{"formula": "double perovskite Ca2MgWO6", "case": "(010) facet, film thickness 11.1 Å", "xc": "GGA-PBEsol", "electron affinity [eV]": 3.42}
{"formula": "K1 O2 Y1", "sg": "P63/mmc", "case": "(11-20) facet, film thickness 6.9 Å", "xc": "LDA", "electron affinity [eV]": 1.32}
{"formula": "As1 Au1 Te1", "sg": "C2/m", "case": "(001) facet, film thickness 6.6 Å", "xc": "LDA", "electron affinity [eV]": 4.19}
{"formula": "MgPb2I6", "sg": "C2/m", "case": "sheet, 2 layers", "xc": "vdW-DF-C09", "electron affinity [eV]": 3.62}
{"formula": "Al2WO6", "sg": "P-31m", "case": "(11-20) surface, 9.5 Å film", "xc": "GGA-PBEsol", "electron affinity [eV]": 5.05}
{"formula": "Au1 In1 Se3 Sn1", "sg": "Cmcm", "case": "(110) facet, film thickness 11.5 Å", "xc": "GAM", "electron affinity [eV]": 4.61}
{"formula": "Bi1 Cd1 Cl6 K1", "sg": "P312", "case": "(11-20) facet, film thickness 3.5 Å", "xc": "AM05", "electron affinity [eV]": 4.09}
{"formula": "CdSnO2", "sg": "P21/m", "case": "(001) surface, 15.3 Å film", "xc": "r²SCAN", "electron affinity [eV]": 3.99}
{"formula": "As1 Ba2 Bi1 Cd1", "sg": "Cmc21", "case": "(100) facet, film thickness 9.4 Å", "xc": "HSE", "electron affinity [eV]": 2.78}
{"formula": "ordered AlP0.6As0.4", "sg": "Cm", "case": "(010) facet, film thickness 7.8 Å", "xc": "mBEEF", "electron affinity [eV]": 4.32}
{"formula": "Al1 As1 Se1 Zn1", "sg": "R3m", "case": "(11-20) facet, film thickness 6.0 Å", "xc": "GGA-PBEsol", "electron affinity [eV]": 4.58}
{"formula": "B4 C1 O4", "case": "(110)-oriented film, ≈12-Å-thick layer with the outermost O substituted by Se, indices in the ordered crystal's lattice basis", "xc": "HISS", "electron affinity [eV]": 3.29}
{"formula": "PdSeI2", "sg": "P-1", "case": "(110) surface, 10.7 Å film", "xc": "LDA", "electron affinity [eV]": 5.33}
{"formula": "As1 F6 Tl1", "sg": "R-3", "case": "(11-20) facet, film thickness 11.3 Å", "xc": "GGA-PBEsol", "electron affinity [eV]": 4.64}
{"formula": "Bi1 Ca2 Na3 O6", "sg": "Fddd", "case": "(001) facet, film thickness 5.0 Å", "xc": "OFR2", "electron affinity [eV]": 2.09}
{"formula": "Ag2ClBr", "sg": "I-42d", "case": "(110) surface, 10.6 Å film", "xc": "MS2", "electron affinity [eV]": 4.63}